Relaxed structures from a DFT study of the reaction WO2Cl2* → WOCl2* + O* on Si-terminated tetragonal WSi2(112) precovered with 18.5 W per nm²

They can include metastable forms and reference structures, such as a clean host or a free molecule. Learned potentials proposed many of the starting structures, and made any amorphous part.

A slab (Si60W47), relaxed in rev-vdW-DF2 with the first 48 atoms held:
107
Lattice="12.8777 0 0 -3.2607 9.6582 0 0 0 27.5" pbc="T T F"
Si 3.079 3.092 6
Si 9.518 3.092 6
Si -0.154 6.311 6
Si 6.285 6.311 6
Si 3.051 9.531 6
Si 9.49 9.531 6
Si 5.51 2.3 6.67
Si 11.949 2.3 6.67
Si 2.276 5.519 6.67
Si 8.715 5.519 6.67
Si -0.957 8.739 6.67
Si 5.482 8.739 6.67
W 1.479 1.485 7.322
W 7.918 1.485 7.322
W 4.685 4.705 7.322
W 11.124 4.705 7.322
W 1.451 7.924 7.322
W 7.89 7.924 7.322
Si 3.887 0.671 7.973
Si 10.326 0.671 7.973
Si 0.654 3.89 7.973
Si 7.093 3.89 7.973
Si 3.86 7.109 7.973
Si 10.299 7.109 7.973
Si 3.085 3.098 8.643
Si 9.524 3.098 8.643
Si -0.148 6.317 8.643
Si 6.29 6.317 8.643
Si 3.057 9.537 8.643
Si 9.496 9.537 8.643
W 5.493 2.283 9.294
W 11.932 2.283 9.294
W 2.26 5.503 9.294
W 8.699 5.503 9.294
W -0.973 8.722 9.294
W 5.465 8.722 9.294
Si 1.462 1.468 9.946
Si 7.901 1.468 9.946
Si 4.668 4.688 9.946
Si 11.107 4.688 9.946
Si 1.435 7.907 9.946
Si 7.874 7.907 9.946
Si 3.893 0.676 10.616
Si 10.332 0.676 10.616
Si 0.66 3.896 10.616
Si 7.099 3.896 10.616
Si 3.866 7.115 10.616
Si 10.304 7.115 10.616
W 3.066 3.079 11.278
W 9.515 3.082 11.273
W -0.156 6.316 11.302
W 6.27 6.312 11.29
W 3.049 9.513 11.269
W 9.483 9.526 11.294
Si 5.493 2.285 11.868
Si 8.703 5.52 11.903
Si 11.914 2.265 11.984
Si 2.246 5.486 11.971
Si -0.987 8.72 11.956
Si 5.447 8.702 11.973
Si 7.925 1.466 12.55
Si 11.121 4.701 12.534
Si 1.454 1.498 12.61
Si 4.672 4.688 12.564
Si 1.458 7.927 12.592
Si 7.882 7.922 12.582
W 3.905 0.667 13.217
W 7.107 3.909 13.191
W 10.325 0.665 13.299
W 0.664 3.918 13.262
W 3.841 7.093 13.294
W 10.279 7.111 13.253
Si 9.519 3.041 13.892
Si -0.12 6.3 13.909
Si 6.223 6.342 13.917
Si 3.063 9.514 13.917
Si 9.455 9.564 13.91
Si 3.032 3.081 13.957
Si 5.631 2.303 14.357
Si 8.666 5.569 14.504
Si -0.905 8.863 14.676
Si 2.219 5.465 14.784
Si 5.356 8.664 14.835
Si 11.833 2.233 14.853
W 7.903 1.448 15.126
W 4.712 4.614 15.145
W 11.07 4.709 15.053
W 1.408 1.556 15.218
W 7.853 7.97 15.168
W 1.482 8.104 15.254
W 3.951 1.414 15.997
W 0.517 3.999 16.207
W 10.25 0.646 16.303
W 8.713 3.7 16.293
W -0.899 6.792 16.329
W 3.895 6.921 16.258
W 6.788 5.711 16.402
W -2.842 8.891 16.401
W 3.198 9.543 16.676
W 6.109 2.619 16.763
W 3.001 3.869 16.854
W 9.401 6.212 16.864
W 1.533 6.257 17.222
W 6.006 7.996 17.246
W -0.218 9.067 17.244
W -0.387 1.509 17.307
W 11.001 3.54 17.398
